Computed values

Lu₂CuRuO₆ (P2₁/c, No. 14) was studied in r²SCAN, where its V/N equals 11 A^3/atom.